First-principles data

Formula, Symmetry, Functional, N(EF) [per eV per atom]
In₄AgNi, No. 123, r2SCAN meta-GGA, 0.36
Co2IrSb6, P-31m, r2SCAN meta-GGA, 0.49
VNbCAs, No. 186, r2SCAN meta-GGA, 0.45
Ca5YMg4, Pmmm, r2SCAN meta-GGA, 0.82